Computed values

The metal atom (of those within 4 Å) whose 1s level changes most at interstitial H (charge +1) in amorphous In-Ga-Zn oxide (In:Ga:Zn = 3:1:2) was studied in r²SCAN ΔSCF (remark: not checked against measurements; a learned potential made the glass; some sites include a lasting rearrangement of the glass), where its Zn 2p XPS BE shift variability between sites where the probed atom is Zn (1 SD, n = 11) equals 0.34 eV. A F–P defect pair (F_O–P_Si) in zirconium silicate (ZrSiO₄) (No. 141) (charge +1, spin 1/2, about Cs symmetry, nucleus: O with 1 Si at 1.65 Å and 2 Zr at 2.18 to 2.25 Å, 2.57 Å from the atom with the most spin) was studied in DFT-HSE06 (remark: this charge is never the stable one), where its a_iso(¹⁷O) equals -35.6 MHz, its anisotropic ¹⁷O hyperfine coupling constant b (A∥ = a + 2b) equals -9.95 MHz, its nuclear quadrupole coupling constant of ¹⁷O equals 3.09 MHz, its nuclear quadrupole coupling asymmetry η equals 0.87, its net spin within the atom's Voronoi cell equals 0.066 electrons and its Ns↑ − Ns↓ in the atom's PAW sphere equals 0.004 electrons. the reaction Ru(acac)2(CO)2* + O* → Ru(CH3C(O)CHC(CH2)O)(acac)(CO)2* + OH* on Ru(10-15) precovered with 5.9 O per nm² (1.69 nm² cell, acac: acetylacetonate) was studied in RPBE//rev-vdW-DF2 (remark: the layer rearranges into a higher form than its reference, and a lower one may exist; the search may have missed a lower arrangement of the layer), where its transition-state energy relative to the separately adsorbed reactants equals 1.53 eV. F-decorated O vacancy near the interface of amorphous HfO₂ on amorphous Al₂O₃ (at a depth of 0.9 Å in amorphous Al₂O₃ from interface 1) was studied in DFT-r2SCAN (remark: one site in one model; not checked against measurements), where its Eb(F) referenced to F interstitial 5.5 Å inside a-Al₂O₃, bound > 0, EF = EC of a-HfO₂ equals -0.36 eV. Within DFT-r2SCAN, vanadium disilicide (VSi₂) (No. 180) (C40-type, sheared along [1̄21̄0] on the (0001) plane, remaining stresses relaxed to zero) is found to have a deformation energy (1.4% strain in shear) of 1.1 meV/atom, a deformation energy (3.5% strain in shear) of 7.0 meV/atom, a deformation energy (7% strain in shear) of 27.7 meV/atom, a deformation energy (10.5% strain in shear) of 61.9 meV/atom, a deformation energy (14% strain in shear) of 108.6 meV/atom and a deformation energy (17.5% strain in shear) of 166.0 meV/atom. substitution of Si by Ag at the coincidence interface formed by the Si-terminated (111) surface of CoSi₂ and the Ta-terminated (0001) surface of WC-type TaN (0.86 nm² of interface per solute atom, surface cell ratio 7:12, relative rotation 10.9°, residual TaN strain -2.2% / -2.2%) was studied in DFT-PBEsol (remark: not checked against measurements; an idealized interface, with no sites tried inside the TaN), where its impurity segregation energy at the most favourable site with respect to a substitutional lattice site in bulk CoSi₂ (negative = exothermic) equals -0.84 eV. 2H-MoSe₂ (space group P63/mmc) with Re replacing 4.17% of the Mo atoms (6.7×10²⁰ cm⁻³) (bulk layered material, ordered neutral dopants, lattice constants fixed at pristine r2SCAN+rVV10 values, SOC neglected) was studied in HSE06 on r²SCAN+rVV10 geometries (remark: this method missed its lab check), where its c-axis optical effective mass of the undoped host at the same electron density in the rigid-band approximation equals 0.558 mₑ and its optical effective mass perpendicular to the c axis (undoped host, rigid bands, same electron concentration) equals 0.662 mₑ. F solute at a Σ17 [001](410) symmetric tilt GB in fcc Cu (most stable solute configuration, Γ = 1/0.79 atoms/nm²) was studied in DFT-r2SCAN, where its nearest Cu neighbor distance of the F solute equals 2.06 angstrom, its atoms-in-molecules (AIM) charge of the F solute atom equals -0.77 e and its Voronoi volume of the F solute equals 12.7 Å3. an extra Mo atom in amorphous MgAl2O4 (charge +1, mean over cells' lowest sites) was studied in DFT-r2SCAN (remark: this method missed its lab check; a learned potential made the glass), where its d_min(Mo–X), X = any neighbouring atom equals 2.15 angstrom. Within RPBE on r²SCAN geometries, Co replacing Al in purple plague (AuAl₂) (No. 225) (element-rich limits at μi = μi(pure element) or where a vacancy formation energy reaches zero, other compounds neglected) (remark: not checked against measurements) is found to have a heat of solution of bulk cobalt at the Au-rich limit of 0.90 eV and a heat of solution of bulk cobalt at the Al-rich limit of 1.52 eV. One impact of a neutral 5 eV F atom on adsorbate-free Mo(110) (impacting along the normal, in-plane distances 0.87 Å from the uppermost Mo and 0.84 Å from an Mo 2.1 Å below the top, at 0 K) was studied in r²SCAN molecular dynamics (remark: one trajectory, not a mean), where its kinetic energy of the retained atoms at the end of the 623 fs run equals 2.83 eV, its final ΔE_pot (t = 623 fs) equals -2.44 eV and its heat carried away to the surrounding material via damping during the entire 623 fs simulation equals 4.56 eV. Within r²SCAN+rVV10, the reaction CH3* + H* → CH4(g) (recombinative desorption) at two bonded surface atoms (Ga-CH3 and P-H) on otherwise clean GaP(110) (1.25 nm² cell) (remark: this method missed its lab check on barriers; a higher saddle may lie on the way) is found to have an activation energy Ea of 1.80 eV and a reverse barrier height measured from the adsorbed product state of 1.82 eV.